Computed values

PBEsol predicts that ordered Cd₀.₇₅Mg₀.₂₅Se₀.₇₅Te₀.₂₅ in P3m1 (uniaxial strain ε = +1% along [11-20]) has a hole mass (harmonic mean over directions) of 0.309 m_e, an energy relative to the unstrained cell of 0.322 meV/atom and a uniaxial stress, positive in tension of 0.390 GPa.
PBEsol+D3(BJ) gives wurtzite boron nitride (uniaxial strain ε = +1.5% along [0001]) a hole mass (harmonic mean over directions) of 0.686 m_e, an energy relative to the unstrained cell of 4.011 meV/atom and a uniaxial stress, positive in tension of 15.26 GPa.
PBE gives SnSi₂O₆ in C2 ((001) plane strained biaxially by -1.6%) a hole mass (harmonic mean over directions) of 2.936 m_e.
PBE+D3(BJ) predicts that ZrPtS₄ in P2/m has a hole mass (harmonic mean over directions) of 0.527 m_e.
PBE gives Rh2O3(II)-type indium sesquioxide ((001) plane strained biaxially by +1%) (remark: doubtful) a hole mass (harmonic mean over directions) of 2.483 m_e.
PBE gives GeSiN₂O in P2₁ ((100) plane strained biaxially by +0.75%) (remark: doubtful) a hole mass (harmonic mean over directions) of 6.914 m_e.
PBE gives ordered Ba₀.₅Sr₀.₅TiO₃ in P4/mmm (remark: doubtful) a hole mass (harmonic mean over directions) of 1.110 m_e.
Experimentally, CuCl (F-43m) has a hole mass of 2.01 m_e (from emission band temperature shift, exciton-electron collision emission). LDA gives zinc-blende CuCl in F-43m a hole mass (harmonic mean over directions) of 0.643 m_e.
PBEsol+D3(BJ) gives Li₈S₃O in Pm-3m ((001) plane strained biaxially by +1.5%) (remark: doubtful) a hole mass (harmonic mean over directions) of 0.740 m_e.
PBE predicts that rock salt rubidium iodide has a hole mass (harmonic mean over directions) of 1.236 m_e.
r²SCAN predicts that TaIrO₄ in P2₁/c (at p = 10 GPa) (remark: doubtful) has a hole mass (harmonic mean over directions) of 1.133 m_e.
PBE+D3(BJ) predicts that WMo3S8 in P-6m2 (+0.5% biaxial strain in the (0001) plane) has a hole mass (harmonic mean over directions) of 0.690 m_e, an energy relative to the unstrained cell of 0.666 meV/atom and a mean in-plane stress, positive in tension of 1.418 GPa.